Simulation summary

We ran PBE on a (130) slab of CrB-type niobium monoboride and found that its specific surface energy is 3.32 J/m^2.
We ran PET-MAD, by classical dynamics on monoclinic sodium yttrium bromide (C2/m) (element: Na, temperature: 600, vacancies: 2) and found that its log10 of the Na tracer diffusion coefficient (or its upper bound) at 600 K with 2% Na vacancies, from MD with a universal interatomic potential is -5.17 cm²/s, its log₁₀ of the MD-simulated 600 K Na ionic conductivity σ (Na vacancy fraction 2%, universal MLIP, may be an upper limit) is -0.51 S/cm and its activation energy for Na diffusion with 2% Na vacancies from MD with a universal potential is 0.42 eV.
When HgTaS2 (P-6m2) is calculated with PBE, the formation energy is -0.80 eV per atom.
When the (0001) surface of MgAuGa (P-62m) is calculated with r2SCAN, the specific surface energy is 0.95 J/m^2.
We ran RPBE on a (111) slab of orthorhombic CeCoC2 (Amm2) and found that its N adsorption energy (RPBE) is -1.48 eV.
When Pb on Bi's site in Bi2ScO4Br (P4/mmm) is calculated with r²SCAN, against HSE06's band edges, the dopant acceptor ionization energy E_A − E_V is 0.59 eV and the distance of the deepest charge transition level from the closer band edge is 0.59 eV.
We ran r2SCAN on Sm3Sc3Pd2Au (P-62m) and found that its ρ is 7.65 g/cm3, its energy relative to competing phases is 35 meV per atom and its density of states at the Fermi level is 0.80 per eV per atom.
When Ca in 800 nm of Ga14In22N36, doped to 4e17 cm⁻³ is calculated with HSE06 with charge correction, band edges from PBE+U corrected to HSE06, the trap energy E_T − E_V is 0.4593 eV.
When CoAl3O6 (Pc) is calculated with r2SCAN, the formation energy is -2.80 eV per atom.
We ran r2SCAN on C: diamond with 1 B and 1 S added, and 4 C removed, structure 2dc042 and found that its ΔE vs. initial structure is -0.94 eV.
We ran r2SCAN on hexagonal Y2Co2I (P-6m2) and found that its calculated bandgap is 0.00 eV.
We ran r2SCAN on cubic NbIBr (F-43m) and found that its ρ is 6.17 g/cm3, its energy relative to competing phases is 94 meV per atom and its cohesive energy of the solid is 3.75 eV per atom.
When rhombohedral Sr2MnFeO6 (R-3m) is calculated with r²SCAN+U, the highest magnetic moment on any atom is 3.59 Bohr magnetons, the magnetization is 0.00 T, the abs(P(E_F)) is 0.0 % and the E(lowest non-FM order) − E(FM) is -20 meV per magnetic atom.
When rhombohedral AcScO3 (R-3c) is calculated with r2SCAN, the ρ is 7.67 g/cm3, the energy relative to competing phases is 7 meV per atom and the cohesive energy of the solid is 7.03 eV per atom.
We ran r²SCAN+rVV10 on a (101) slab of tetragonal dimolybdenum boride and found that its specific surface energy is 3.55 J/m^2.
We ran r2SCAN on orthorhombic SmOs2B2 (Fddd) (remark: 4f moments left out) and found that its magnetic moment per atom is 0.00 μB per atom.